Calculated properties

Crystal  Space group  Functional  Formation energy per atom [eV per atom]
Fr4Au4Se3S  Imm2  DFT (PBEsol)  -0.68